Computed values

LaAuSn (P6$_{3}$mc, hexagonal) / r²SCAN / mean Bader effective charge Q$_{B}$ of La: 1.57 e / mean Bader effective charge Q$_{B}$ of Au: -1.20 e / mean Bader effective charge Q$_{B}$ of Sn: -0.37 e
FrLaZnTe3 (Cmcm) / r²SCAN+rVV10 / mean Bader effective charge Q$_{B}$ of Fr: 0.79 e / mean Bader effective charge Q$_{B}$ of La: 1.75 e / mean Bader effective charge Q$_{B}$ of Zn: 0.53 e / mean Bader effective charge Q$_{B}$ of Te: -1.02 e
C$_{4}$H$_{6}$ClLiN$_{2}$ (Pca2$_{1}$, orthorhombic) / r²SCAN+rVV10 / mean Bader effective charge Q$_{B}$ of Li: 0.90 e / mean Bader effective charge Q$_{B}$ of C: 0.51 e / mean Bader effective charge Q$_{B}$ of N: -1.41 e / mean Bader effective charge Q$_{B}$ of H: 0.12 e / mean Bader effective charge Q$_{B}$ of Cl: -0.84 e
orthorhombic erbium cobaltite / r²SCAN+U / mean Bader effective charge Q$_{B}$ of Er: 2.21 e / mean Bader effective charge Q$_{B}$ of Co: 1.50 e / mean Bader effective charge Q$_{B}$ of O: -1.23 e
K$_{4}$Y$_{3}$SbSe$_{8}$ (R-3m, rhombohedral) / r²SCAN+rVV10 / mean Bader effective charge Q$_{B}$ of K: 0.79 e / mean Bader effective charge Q$_{B}$ of Y: 1.97 e / mean Bader effective charge Q$_{B}$ of Sb: 1.10 e / mean Bader effective charge Q$_{B}$ of Se: -1.28 e
Mn$_{2}$Au$_{8}$Ga (C2/m, monoclinic) / r²SCAN / mean Bader effective charge Q$_{B}$ of Mn: 1.04 e / mean Bader effective charge Q$_{B}$ of Au: -0.35 e / mean Bader effective charge Q$_{B}$ of Ga: 0.70 e
Nb$_{5}$Cu (P4/mmm, tetragonal) / r²SCAN / mean Bader effective charge Q$_{B}$ of Nb: 0.18 e / mean Bader effective charge Q$_{B}$ of Cu: -0.89 e
Nb2VB6 (P6/mmm) / r²SCAN / mean Bader effective charge Q$_{B}$ of Nb: 1.41 e / mean Bader effective charge Q$_{B}$ of V: 1.31 e / mean Bader effective charge Q$_{B}$ of B: -0.69 e
BaSb (Pbca, orthorhombic) / r²SCAN+rVV10 / mean Bader effective charge Q$_{B}$ of Ba: 1.28 e / mean Bader effective charge Q$_{B}$ of Sb: -1.28 e
MgPt$_{3}$Ga$_{2}$ (P6/mmm, hexagonal) / r²SCAN / mean Bader effective charge Q$_{B}$ of Mg: 1.60 e / mean Bader effective charge Q$_{B}$ of Pt: -1.03 e / mean Bader effective charge Q$_{B}$ of Ga: 0.75 e
BaCa$_{2}$Pt$_{9}$ (R-3m, rhombohedral) / r²SCAN / mean Bader effective charge Q$_{B}$ of Ba: 1.32 e / mean Bader effective charge Q$_{B}$ of Ca: 1.44 e / mean Bader effective charge Q$_{B}$ of Pt: -0.47 e
TiS (titanium monosulfide) (Pnma, orthorhombic) / r²SCAN / mean Bader effective charge Q$_{B}$ of Ti: 1.41 e / mean Bader effective charge Q$_{B}$ of S: -1.41 e
Sr$_{2}$P$_{3}$ (Pnna, orthorhombic) / r²SCAN / mean Bader effective charge Q$_{B}$ of Sr: 1.41 e / mean Bader effective charge Q$_{B}$ of P: -0.94 e
Bi$_{2}$Nb$_{3}$Se$_{6}$ (P6$_{3}$/mcm, hexagonal) / r²SCAN+rVV10 / mean Bader effective charge Q$_{B}$ of Bi: 0.44 e / mean Bader effective charge Q$_{B}$ of Nb: 1.40 e / mean Bader effective charge Q$_{B}$ of Se: -0.85 e
B$_{18}$H$_{16}$S$_{2}$ (P2$_{1}$/c, monoclinic) / r²SCAN+rVV10 / mean Bader effective charge Q$_{B}$ of B: 0.65 e / mean Bader effective charge Q$_{B}$ of H: -0.59 e / mean Bader effective charge Q$_{B}$ of S: -1.12 e
Sr$_{4}$AuGa (C2/c, monoclinic) / r²SCAN / mean Bader effective charge Q$_{B}$ of Sr: 1.14 e / mean Bader effective charge Q$_{B}$ of Au: -1.97 e / mean Bader effective charge Q$_{B}$ of Ga: -2.58 e
Hf$_{2}$ON$_{2}$ (P2$_{1}$/c, monoclinic) / r²SCAN / mean Bader effective charge Q$_{B}$ of Hf: 2.50 e / mean Bader effective charge Q$_{B}$ of O: -1.38 e / mean Bader effective charge Q$_{B}$ of N: -1.81 e
Cs$_{3}$SrHg$_{2}$F$_{9}$ (P-3m1, trigonal) / r²SCAN / mean Bader effective charge Q$_{B}$ of Cs: 0.92 e / mean Bader effective charge Q$_{B}$ of Sr: 1.69 e / mean Bader effective charge Q$_{B}$ of Hg: 1.31 e / mean Bader effective charge Q$_{B}$ of F: -0.79 e
NaSr2SbBr8 (P2/m) / r²SCAN+rVV10 / mean Bader effective charge Q$_{B}$ of Na: 0.88 e / mean Bader effective charge Q$_{B}$ of Sr: 1.59 e / mean Bader effective charge Q$_{B}$ of Sb: 1.48 e / mean Bader effective charge Q$_{B}$ of Br: -0.69 e
Ni$_{4}$Pt$_{5}$ (P1, triclinic) / r²SCAN / mean Bader effective charge Q$_{B}$ of Ni: 0.37 e / mean Bader effective charge Q$_{B}$ of Pt: -0.30 e
TiVMo$_{4}$ (C2/m, monoclinic) / r²SCAN / mean Bader effective charge Q$_{B}$ of Ti: 1.14 e / mean Bader effective charge Q$_{B}$ of V: 0.64 e / mean Bader effective charge Q$_{B}$ of Mo: -0.45 e
CdS (cadmium sulfide) (P4$_{2}$/mnm, tetragonal) / r²SCAN+rVV10 / mean Bader effective charge Q$_{B}$ of Cd: 0.95 e / mean Bader effective charge Q$_{B}$ of S: -0.95 e
Ba2GdCu5S6 (C2/m) / r²SCAN / mean Bader effective charge Q$_{B}$ of Ba: 1.47 e / mean Bader effective charge Q$_{B}$ of Gd: 1.88 e / mean Bader effective charge Q$_{B}$ of Cu: 0.41 e / mean Bader effective charge Q$_{B}$ of S: -1.15 e
Ta3Fe (P21/m) / r²SCAN / mean Bader effective charge Q$_{B}$ of Ta: 0.46 e / mean Bader effective charge Q$_{B}$ of Fe: -1.37 e